First-principles data

* Li3NbO4 (#13): r2SCAN meta-GGA oxidation potential vs. Li metal 3.50 V, Q_ox (first step, Li extraction) 302 mAh/g, specific capacity for the first step of reduction by lithium 60 mAh/g